Crystal & Symmetry & Case & Theory & Remark & Result \\
\hline
ordered Mg$_{0.5}$Hg$_{0.5}$Te & No. 160 & neutral vacant tellurium site, Wyckoff position 3a at (0, 0, 0.87), Te-rich limit & r2SCAN+rVV10 & - & unrelaxed formation energy 2.77 eV; change of net moment 0.0 μB \\
Ag$_2$CdSiTe$_4$ & No. 121 & fluorine on the tellurium site & r2SCAN+rVV10 with HSE06 band edges & further charges may be stable & transition level above valence band (+1/-1) 0.96 eV; transition level below conduction band (+1/-1) 0.15 eV \\